First-principles data

With ωB97X-D3(BJ), we obtain for gaseous ScCl⁺ (doublet, cation of: scandium monochloride) a zero-point energy of 0.030 eV and a harmonic wavenumber of 491 cm-1.

Calculations on orthorhombic IrSi (r2SCAN-optimized geometry with lattice parameters b < a < c) with r2SCAN (remark: the lattice has imaginary phonons at 295 K in one or more functionals) yield a mean Fermi velocity of 5.06 ×10⁵ m/s.